Calculated properties

compound & space group & functional & formation energy [eV/atom] \\
\hline
tetragonal W$_{4}$CoSi & P4/nbm, #125 & DFT (r2SCAN) & -0.06 \\
triclinic NbMo$_{3}$O$_{8}$ & P1, #1 & r2SCAN+rVV10 & -2.31 \\
monoclinic PdHfS$_{2}$ & P2$_{1}$/m, #11 & DFT (r2SCAN) & -1.26 \\
monoclinic K3GdBr6 & P21/c & DFT (r2SCAN) & -2.07 \\
triclinic Ti$_{2}$Sb$_{3}$S$_{4}$ & P-1, #2 & r2SCAN+D4 & -0.98 \\
PbHg6Cd11Se6S12 & P1 & r2SCAN+rVV10 & -0.55 \\
hexagonal Ni$_{2}$SbTe$_{2}$ & P6$_{3}$/mmc, #194 & r2SCAN+rVV10 & -0.28 \\
trigonal NaLi$_{6}$MgV$_{8}$B$_{18}$F$_{2}$ & P3m1, #156 & DFT (r2SCAN) & -0.88 \\
Sc3V7C8 & I4/m & DFT (r2SCAN) & -0.65 \\
trigonal Ta(SeO$_{3}$)F$_{3}$ & P3, #143 & vdW-DF-cx & -2.28 \\
tetragonal TaWC & P4/nmm, #129 & DFT (r2SCAN) & -0.41 \\
CuHgBe2GaTe5 & P21 & r2SCAN+rVV10 & -0.32 \\
trigonal Li$_{19}$Ga$_{8}$C$_{48}$ & P-3m1, #164 & r2SCAN+rVV10 & -0.10 \\
trigonal Na$_{3}$Ti$_{3}$Mo$_{4}$Si$_{4}$N$_{16}$ & P-3m1, #164 & DFT (r2SCAN) & -1.07 \\
triclinic Li$_{4}$Cu(C$_{6}$H$_{4}$O$_{3}$N)$_{4}$(OH)·3H$_{2}$O & P1, #1 & r2SCAN+D4 & -0.55 \\
trigonal Ir$_{7}$N$_{2}$ & P-3m1, #164 & r2SCAN+rVV10 & 0.28 \\